First-principles data

At the HSE level, Bi3 Sb1 Y4 (Cmmm) shows a ΔHf of -1.22 eV/atom. According to PET-OMAD-S+D3(BJ) (machine-learned potential), H2 Se1 Te3 Y2 (Pm) (remark: doubtful: it relaxed to a cell whose proportions differ from the given one's by over 8%) has a ΔHf of -0.85 eV/atom. According to GGA-PBEsol, VFeF6 (R-3) has a ΔHf of -2.55 eV/atom. According to r²SCAN, ordered Ba1.5Sr0.5Au2Sn (C2) has a ΔHf of -0.80 eV/atom.